| Compound | System | Method | Remark | Result |
|---|---|---|---|---|
| hydroxylated monoclinic HfO2(-111) surface (2.3 terminal OH/nm², 2.3 bridging OH/nm²) | Cl atom (in Cl2OV; bonded to V) of the adsorbed product of the step O-H* + VOCl3 → O-VOCl2* + HCl, adsorption density 0.76 nm⁻² | r2SCAN ΔSCF on r2SCAN+rVV10 geometries | its lab check passed, but had no case like this; the product may have lower forms | EB(Cl 2p3/2) (adsorbate-free surface E_vac = 0, calibrated to one experimental line) 203.49 eV |
| β-Si3N4(0001) with 6.0 NH2 and 6.0 NH per nm² | Cl atom (in Cl3H5HfN3Ti; bonded to Ti; one of 2 alike) of the adsorbed product of the step Hf-N-H* + TiCl4 → Hf-N-TiCl3* + HCl (earlier: HfCl4 binds at N-H and loses Cl as HCl, then NH3 replaces the grafted group's Cl with NH2, releasing HCl (three times)), coverage 0.67 per nm² | HSE06 ΔSCF on r2SCAN+rVV10 geometries | its lab check passed, but had no case like this; the product may have lower forms | EB(Cl 2p3/2) (adsorbate-free surface E_vac = 0, calibrated to one experimental line) 201.72 eV |
| ZnO(10-10) (wurtzite, clean surface) | Cl atom (in Cl3Si; bonded to Si, and to Zn of the surface; Cl-Si 2.10 Å, Cl-surface Zn 2.56 Å) of the adsorbed product of the step Si2Cl6 → SiCl3* + SiCl3* (SiCl3 = trichlorosilyl), adsorption density 0.75 nm⁻² | PBEsol ΔSCF on r2SCAN+rVV10 geometries | its lab check passed, but had no case like this; the product may have lower forms | EB(Cl 2p3/2) (adsorbate-free surface E_vac = 0, calibrated to one experimental line) 205.63 eV |
| distorted cubic TaN(100) without adsorbates | Cl atom (bonded to Ta of the surface; one of 3 alike) of reacted SnCl4 (split into Cl2Sn (on Ta) and 2 × Cl (on Ta)), adsorption density 0.65 nm⁻² | r2SCAN ΔSCF on r2SCAN+rVV10 geometries | its lab check passed, but had no case like this; the thin slab distorts; the surface is metastable, as it has a lower form; the slab is probably too thin, so it may be 0.4 eV off; other products may be lower | Cl 2p3/2 core-level binding energy relative to EF (calibrated against one experimental peak) 198.55 eV |
| hydroxylated hexagonal La2O3(0001) (10.0 OH/nm²) | Cl atom (bonded to 2 La of the surface; accepting 3 H bonds from O) of reacted SiMe3Cl (split into C3H9Si (on O) and Cl (on La)), adsorption density 0.83 nm⁻² | PBEsol ΔSCF on r2SCAN+rVV10 geometries | its lab check passed, but had no case like this; one of several forms of this termination; the surface is metastable, as it has a lower form; other products may be lower; a little less sure, as it converged slowly | EB(Cl 2p3/2) (adsorbate-free surface E_vac = 0, calibrated to one experimental line) 201.51 eV |
| OH-terminated amorphous SiO2 (4.1 OH nm⁻²) | Cl atom (in Cl3Nb; bonded to Nb; accepting an H bond from O; Cl-Nb 2.37 Å) of the adsorbed product of the step O-H* + O-NbCl4* → (O)2NbCl3* + HCl (earlier: NbCl5 binds at O-H and loses Cl as HCl), adsorption density 0.69 nm⁻² | HSE06 ΔSCF on r2SCAN+rVV10 geometries | its lab check passed, but had no case like this; one small patch, and a learned potential made the glass; the surface is metastable, as it has a lower form; the product may have lower forms | EB(Cl 2p3/2) (adsorbate-free surface E_vac = 0, calibrated to one experimental line) 204.79 eV |
| bare amorphous Al2O3 | Cl atom (in Cl3Zr; bonded to Zr, and to Al of the surface) of reacted ZrCl4 (split into Cl3Zr (on Al and O) and Cl (on Al)), coverage 0.90 per nm² | r2SCAN ΔSCF on r2SCAN+rVV10 geometries | its lab check passed, but had no case like this; one small patch, and a learned potential made the glass; other products may be lower | EB(Cl 2p3/2) (adsorbate-free surface E_vac = 0, calibrated to one experimental line) 206.05 eV |
| bare (111)-oriented rhodium surface | Cl atom (bonded to In, and to Rh of the surface; one of 3 alike) of intact adsorbed InCl3, adsorption density 1.01 nm⁻² | RPBE ΔSCF on r2SCAN+rVV10 geometries | its lab check passed, but had no case like this; at best metastable, as a reacted form is lower | Cl 2p3/2 core-level binding energy relative to EF (calibrated against one experimental peak) 197.72 eV |
| clean (-111) face of ZrO2 in the monoclinic phase | Cl atom (in CH3Cl2Si; bonded to Si, and to Zr of the surface; one of 2 alike) of reacted SiMeCl3 (split into CH3Cl2Si (on O and Zr) and Cl (on Zr)), adsorption density 0.75 nm⁻² | HSE06 ΔSCF on r2SCAN+rVV10 geometries | its lab check passed, but had no case like this; other products may be lower | EB(Cl 2p3/2) (adsorbate-free surface E_vac = 0, calibrated to one experimental line) 205.41 eV |
| bare Si(100), with buckled dimers (p(2×2)) | Cl atom (in Cl3Mo; bonded to Mo, and to Si of the surface; one of 2 alike) of reacted MoCl5 (split into Cl3Mo (on Si) and 2 × Cl (on Si)), coverage 0.85 per nm² | PBEsol ΔSCF on r2SCAN+rVV10 geometries | its lab check passed, but had no case like this; other products may be lower | EB(Cl 2p3/2) (adsorbate-free surface E_vac = 0, calibrated to one experimental line) 203.96 eV |
| hydroxyl-covered anatase TiO2(001) with a terminal OH density of 4.7 × 10¹⁴ cm⁻² | Cl atom (bonded to Zr) of intact adsorbed ZrCl4, adsorption density 0.78 nm⁻² | PBEsol ΔSCF on r2SCAN+rVV10 geometries | its lab check passed, but had no case like this; the real surface's full reconstruction is left out | EB(Cl 2p3/2) (adsorbate-free surface E_vac = 0, calibrated to one experimental line) 203.22 eV |
| bare Cu(100) | Cl atom (in Cl5Si2; bonded to Si, and to Cu of the surface; Cl-Si 2.09 Å, Cl-surface Cu 2.60 Å) of reacted Si2Cl6 (split into Cl5Si2 (on Cu) and Cl (on Cu)), coverage 0.99 per nm² | RPBE ΔSCF on r2SCAN+rVV10 geometries | its lab check passed, but had no case like this; other products may be lower | Cl 2p3/2 core-level binding energy relative to EF (calibrated against one experimental peak) 199.86 eV |
| bare GaAs (110) substrate | Cl atom (bonded to Zr; one of 2 alike) of intact adsorbed ZrCl4, adsorption density 0.74 nm⁻² | r2SCAN ΔSCF on r2SCAN+rVV10 geometries | its lab check passed, but had no case like this | EB(Cl 2p3/2) (adsorbate-free surface E_vac = 0, calibrated to one experimental line) 203.71 eV |
| bare TiN (100) substrate | Cl atom (bonded to Ti of the surface) of reacted SiH3Cl (split into SiH3 (on N and Ti) and Cl (on Ti)), adsorption density 0.86 nm⁻² | PBEsol ΔSCF on r2SCAN+rVV10 geometries | its lab check passed, but had no case like this; other products may be lower | Cl 2p3/2 core-level binding energy relative to EF (calibrated against one experimental peak) 198.69 eV |
| (2×1)-reconstructed Si0.5Ge0.5(100) with each dimer atom capped by a single Cl | Cl atom (in CH3AlCl; bonded to Al) of reacted AlMe2Cl (split into CH3AlCl2 (with Cl from the slab, on Cl) and CH3 (on Si)), adsorption density 0.82 nm⁻² | HSE06 ΔSCF on r2SCAN+rVV10 geometries | its lab check passed, but had no case like this; one random arrangement of the alloy; other products may be lower | EB(Cl 2p3/2) (adsorbate-free surface E_vac = 0, calibrated to one experimental line) 204.22 eV |
| NiSi(010) (clean surface, Pnma indexing, b = shortest axis) | Cl atom (bonded to W, and to Ni of the surface; one of 2 alike) of intact adsorbed WCl5, adsorption density 0.89 nm⁻² | PBEsol ΔSCF on r2SCAN+rVV10 geometries | its lab check passed, but had no case like this; the thin slab distorts; the surface is metastable, as it has a lower form; at best metastable, as a reacted form is lower | Cl 2p3/2 core-level binding energy relative to EF (calibrated against one experimental peak) 198.33 eV |
| bare (0001)-oriented cobalt surface | Cl atom (bonded to 3 Co of the surface) of the adsorbed product of the step SiCl4 → SiCl3* + Cl*, adsorption density 1.19 nm⁻² | PBEsol ΔSCF on r2SCAN+rVV10 geometries | its lab check passed, but had no case like this; the product may have lower forms | Cl 2p3/2 core-level binding energy relative to EF (calibrated against one experimental peak) 198.68 eV |
| W(110), with half a layer of O in threefold hollows (2×1) | Cl atom (in Cl3Ti; bonded to Ti, and to W of the surface) of the adsorbed product of the step TiCl4 → TiCl3* + Cl*, coverage 0.88 per nm² | PBEsol ΔSCF on r2SCAN+rVV10 geometries | its lab check passed, but had no case like this; the product may have lower forms | Cl 2p3/2 core-level binding energy relative to EF (calibrated against one experimental peak) 198.98 eV |
| clean bixbyite In2O3(111) surface | Cl atom (in Cl3Si; bonded to Si; Cl-Si 2.10 Å) of reacted SiCl4 (split into Cl3Si (on O) and Cl (on In)), adsorption density 0.56 nm⁻² | r2SCAN ΔSCF on r2SCAN+rVV10 geometries | its lab check passed, but had no case like this; other products may be lower | EB(Cl 2p3/2) (adsorbate-free surface E_vac = 0, calibrated to one experimental line) 205.83 eV |
| clean (001) face of TiSi2 in the C54 structure | Cl atom (in Cl3Mo; bonded to Mo) of reacted MoCl5 (split into Cl3Mo (on Si and Ti) and 2 × Cl (on Ti)), adsorption density 0.64 nm⁻² | PBEsol ΔSCF on r2SCAN+rVV10 geometries | its lab check passed, but had no case like this; the thin slab distorts; the surface is metastable, as it has a lower form; may be in another magnetic state; other products may be lower | Cl 2p3/2 core-level binding energy relative to EF (calibrated against one experimental peak) 197.50 eV |
| bare (0001)-oriented ruthenium surface | Cl atom (bonded to Al, and to Ru of the surface; one of 2 alike) of intact adsorbed AlMeCl2, adsorption density 0.99 nm⁻² | RPBE ΔSCF on r2SCAN+rVV10 geometries | its lab check passed, but had no case like this; at best metastable, as a reacted form is lower | Cl 2p3/2 core-level binding energy relative to EF (calibrated against one experimental peak) 198.67 eV |